Calculated properties

MnRhCl6 (space group C2, #5), isolated sheet, N = 2 layers by rev-vdW-DF2 -> ionization potential 6.41 eV
TiHfCN (space group P4/mmm), (110) surface, 8.8 Å film by optB88-vdW -> work function Φ 3.38 eV